Simulation summary

1. a-GaZnO (Ga:Zn = 1:1), 36 Zn atoms, melt-quench model no. 5, without defects: LAK on r²SCAN geometries (remark: such values missed their lab check; a learned potential made the glass) ⁶⁷Zn C_Q magnitude averaged over all sites 23.9 MHz, mean abs(C_Q) of ⁶⁷Zn (3 sites, Zn–O CN = 3) 48.2 MHz, mean abs(C_Q) of ⁶⁷Zn (26 sites, Zn–O CN = 4) 21.4 MHz, mean abs(C_Q) of ⁶⁷Zn (6 sites, Zn–O CN = 5) 21.8 MHz
2. a-InZnO (In:Zn = 5:1), 12 Zn atoms, melt-quench model no. 6, without defects: LAK on r²SCAN geometries (remark: such values missed their lab check; a learned potential made the glass) ⁶⁷Zn C_Q magnitude averaged over all sites 21.7 MHz, mean abs(C_Q) of ⁶⁷Zn (10 sites, Zn–O CN = 4) 22.5 MHz
3. amorphous In-Ga-Zn-O (In:Ga:Zn = 2:1:2), 28 Zn atoms, melt-quench model no. 5, without defects: r²SCAN with semicore states (remark: such values missed their lab check; a learned potential made the glass) ⁶⁷Zn C_Q magnitude averaged over all sites 21.7 MHz, mean abs(C_Q) of ⁶⁷Zn (23 sites, Zn–O CN = 4) 23.2 MHz, mean abs(C_Q) of ⁶⁷Zn (5 sites, Zn–O CN = 5) 14.8 MHz
4. amorphous In-Ga-Zn-O (In:Ga:Zn = 3:2:1), 12 Zn atoms, melt-quench model no. 7, without defects: LAK on r²SCAN geometries (remark: such values missed their lab check; a learned potential made the glass) ⁶⁷Zn C_Q magnitude averaged over all sites 21.6 MHz, mean abs(C_Q) of ⁶⁷Zn (10 sites, Zn–O CN = 4) 21.8 MHz
5. amorphous In-Ga-Zn-O (In:Ga:Zn = 2:3:1), free of defects: r²SCAN with semicore states (remark: such values missed their lab check; a learned potential made the glass) mean size of the quadrupole coupling C_Q of ⁶⁷Zn, highest of 8 quenched samples 23.8 MHz, 1σ sample-to-sample spread in the mean absolute ⁶⁷Zn quadrupolar coupling constant C_Q across 8 quenched samples 1.2 MHz, gallium-71 mean absolute C_Q (average of 8 quenched samples) 17.4 MHz, mean size of the quadrupole coupling C_Q of ⁷¹Ga, lowest of 8 quenched samples 14.8 MHz, gallium-71 mean absolute C_Q (max of 8 quenched samples) 19.3 MHz, 1σ inter-sample scatter of the mean ⁷¹Ga NQCC magnitude, C_Q, over 8 quenched models 1.5 MHz
6. a-GaZnO (Ga:Zn = 1:2), 48 Zn atoms, melt-quench model no. 5, without defects: r²SCAN with semicore states (remark: such values missed their lab check; a learned potential made the glass) ⁶⁷Zn C_Q magnitude averaged over all sites 26.5 MHz, mean abs(C_Q) of ⁶⁷Zn (3 sites, Zn–O CN = 3) 56.0 MHz, mean abs(C_Q) of ⁶⁷Zn (43 sites, Zn–O CN = 4) 24.5 MHz